Computed values

compound; space group; functional; computed energy band gap [eV]
Sc2Ge3; No. 71; optPBE-vdW; 0.00